{"formula": "CdTe", "case": "slab model of the (110) surface, thickness ≈ 9 Å", "xc": "LDA", "calculated smallest direct gap [eV]": 1.569}
{"formula": "ordered MoSSe0.5Te0.5", "case": "Fe_{Mo} defect (next to 3 S, 2 Se and 1 Te) in a sheet, with 8.33% iron", "xc": "PBEsol", "geometric thickness (center to center of the outermost atoms) [angstrom]": 3.455, "doped-site bond distance d_avg, averaged over the 6 nearest neighbours [angstrom]": 2.375, "change in the in-plane area per atom [%]": -0.145}
{"formula": "ZrCuInBi (100) surface", "sg": "P4/nmm, #129", "case": "film thickness 8.4 Å", "xc": "PBE", "work function [eV]": 3.90}
{"formula": "WP2", "sg": "C2/m", "case": "(100) surface, 3.7 Å film", "xc": "PBEsol", "mean nearest-neighbour (NN) spacing [angstrom]": 2.422, "z_max − z_min of the slab's atomic positions [angstrom]": 1.919, "separation of the closest pair of atoms [angstrom]": 2.417}
{"formula": "stannite Cu2MnSnS4", "sg": "I-42m, #121", "case": "Br_{S} defect, with 12.5% bromine", "xc": "PBE", "a [angstrom]": 5.616, "cell parameter along the c axis [angstrom]": 11.03, "doped-site bond distance d_avg, averaged over the 4 nearest neighbours [angstrom]": 2.827, "relative change in volume per atom [%]": 5.170}
{"formula": "ordered NiGe0.25Si0.75", "sg": "Pm, #6", "xc": "PET-OMat-S (machine-learned potential)", "cell volume per atom [Å^3/atom]": 12.5}
{"formula": "SiO2", "case": "slab model of the (001) surface, ~9 Å thick, outermost O replaced by Se", "xc": "PBEsol", "electron affinity (EA) [eV]": 4.01}
{"formula": "B1 PbTe (001) surface", "case": "film thickness 9.7 Å", "xc": "PBE", "ionization potential (IP) [eV]": 4.71, "lab value": "PbTe (Fm-3m): ionisation energy 5 eV (photoemission threshold)"}
{"formula": "SnGeSiN4", "sg": "Pm", "case": "neutral Si-on-Sn antisite (site 1 of 2), 28-atom cell", "xc": "HSE06@PBE", "calculated largest eigenvalue gap in the neighborhood of the Fermi level [eV]": 3.266, "calculated gap between the highest occupied and lowest unoccupied levels [eV]": 3.266}
{"formula": "MnP-type NiSi (100) surface", "sg": "Pnma, #62", "case": "film thickness 5.1 Å", "xc": "r2SCAN", "total DOS at the Fermi energy [states/eV per atom]": 0.770}
{"formula": "VW2Si6", "sg": "Fmmm", "case": "(001) surface, 6.8 Å film", "xc": "RPBE", "work function [eV]": 4.34}
{"formula": "CrN", "sg": "I4/mmm", "xc": "PBEsol", "D(E) averaged from about 0.4 eV below to about 0.4 eV above EF [states/eV per atom]": 0.648, "largest atomic spin magnetic moment [μB]": 1.873, "lab value": "CrN (phase not stated): ordered moment 2.36 μB (for Cr, 4.2 K, low-temperature distorted phase, neutron diffraction)"}
{"formula": "Li6CdZn", "sg": "R-3m", "case": "Cu substituting for Li (next to 1 Cd, 10 Li and 3 Zn), 1 in 24", "xc": "PBEsol", "a [angstrom]": 4.517, "cell parameter along the c axis [angstrom]": 22.21, "doped-site bond distance d_avg, averaged over the 14 nearest neighbours [angstrom]": 2.859, "relative change in volume per atom [%]": -2.530}
{"formula": "NaFeO2 (11-20) surface", "sg": "R-3m, #166", "case": "film thickness 8.6 Å", "xc": "r2SCAN", "remark": "doubtful: it includes the strain energy of another functional's geometry", "surface energy per unit area [J m-2]": 1.12}
{"formula": "ordered Li2Se0.25S0.75", "sg": "Pm-3m, #221", "xc": "PBE", "effective mass of electrons [m_e]": 0.40}
{"formula": "ordered InTe0.5Se0.25S0.25", "sg": "Pm, #6", "case": "two-dimensional crystal, 2-layer", "xc": "PBE+D3(BJ)", "mean nearest-neighbour (NN) spacing [angstrom]": 2.670, "geometric thickness (center to center of the outermost atoms) [angstrom]": 14.30, "average layer spacing d_avg [angstrom]": 8.542}
{"formula": "K3GaP2 (110) surface", "sg": "C2/c, #15", "case": "film thickness 7.3 Å", "xc": "HSE06@PBE", "calculated smallest direct gap [eV]": 1.861}
{"formula": "Hf3TiS8", "sg": "P2/m", "xc": "r2SCAN", "calculated largest eigenvalue gap in the neighborhood of the Fermi level [eV]": 0.733, "calculated gap between the highest occupied and lowest unoccupied levels [eV]": 0.733}
{"formula": "BaSnZr2O6", "sg": "Pmm2", "xc": "WC", "calculated band gap Eg [eV]": 2.71}
{"formula": "ordered Sn0.5Ge0.5O2", "sg": "Pnc2, #30", "case": "Ge_{Sn}^{×} defect, supercell size: 24 atoms, reference: pure elements", "xc": "PBE+D3(BJ)", "remark": "doubtful: it includes the strain energy of another functional's geometry", "ΔEf [eV]": 0.26}
{"formula": "SnS2", "case": "As_{S} defect in a sheet, sublattice concentration 1/24", "xc": "HSE06+D3(BJ)", "remark": "doubtful", "electron affinity (EA) [eV]": 6.30}
{"formula": "ScNbO4", "sg": "Cmmm, #65", "xc": "PBEsol", "one-third of the trace of the high-frequency dielectric tensor": 5.827, "polarization-averaged long-wavelength refractive index": 2.414}
{"formula": "Ge2C3", "sg": "R3m, #160", "case": "two-dimensional crystal, 2-layer", "xc": "r2SCAN", "D(E) averaged from about 0.2 eV below to about 0.2 eV above EF [states/eV per atom]": 0.120}
{"formula": "BiSbTe4", "sg": "C2/m", "case": "(010) surface, 9.2 Å film", "xc": "PBE", "remark": "doubtful: it includes the strain energy of another functional's geometry", "surface energy per unit area [J m-2]": 0.10}